| Formula | Space group | Theory | Result |
|---|---|---|---|
| Y4GeSe2 | Cmcm | r2SCAN+rVV10 | Bader volume averaged over Y sites 19.0 Å3; Bader volume averaged over Ge sites 39.0 Å3; Bader volume averaged over Se sites 31.5 Å3 |
| C₁₂H₁₄N₂O₆S | C2/c, monoclinic | hybrid DFT (HSE06) | theoretical band gap 4.91 eV |